DFT results

Within r²SCAN shifted to the HSE06 gap, Ca2CdO2Cl2 [C2/m] is found to have a RI at 589 nm (along b) of 1.82, a n(589 nm) nearly ⊥ ab of 1.82 and a n (λ = 589 nm, E at 9° to a) of 1.84.